Calculated properties

Compound & Space group & Functional & Average distance d_avg from Sr to the 10 nearest atoms [Å] \\
\hline
ordered Ba0.75Sr0.25O2 & Immm & HSE & 2.684 \\